HgNiF6 in R-3 by DD-RSH-CAM -> theoretical largest energy gap near the Fermi level 4.647 eV, theoretical HOMO-LUMO gap 4.647 eV
Zn2ZrY, thin (110)-oriented layer, ~7 Å thick, indexed on the ordered crystal's axes, outermost Y replaced by Dy by DFT (PBEsol) -> workfunction 3.53 eV
FeAl3Si2 in Pbcn, Ni substituting for Fe, 1 in 4 by DFT (PBEsol) (remark: doubtful) -> substitution energy 0.51 eV
Ni2V3 in Fmmm by optB88-vdW -> DOS within ~0.4 eV of E_F 0.962 states/eV per atom
FeCoNi3 in I4mm, (110) surface, 6.9 Å film by r2SCAN meta-GGA -> surface energy per unit area 2.49 J/m2
Zn3Cu2Ta(110) surface in P4/mmm, 6.0 Å thick by HSE06 hybrid DFT -> workfunction 4.38 eV
Cu3AsS4 in I-42m, Pd_As, substituted fraction x = 1/4 by DFT (PBEsol) -> DOS within ~0.4 eV of E_F 0.369 states/eV per atom
Cd2SnCaO4 in Pmm2 by DFT (PBEsol) -> m_h* (harmonic average over directions) 1.401 m_0, highest Gamma-point phonon wavenumber of the calculated cell 518.6 cm⁻¹
Sn8CoCa2 in P4/mmm, Sn_Ca^{×}, supercell of 33 atoms by DFT (PBEsol) -> DOS within ~0.4 eV of E_F 0.457 states/eV per atom
Fe3Al2Si in P63/mmc by r²SCAN+rVV10 -> theoretical band gap 0.00 eV
PbInHf6 in P-6m2 by DFT-LDA -> DOS within ~0.4 eV of E_F 0.782 states/eV per atom
Nb2W in I4/mmm, (001) surface, 14.6 Å film by SG4 -> workfunction 3.82 eV